TM run on Mg4Bi2N in I4/mmm finished: density of states within about 0.2 eV of the Fermi energy = 0.359 states/eV per atom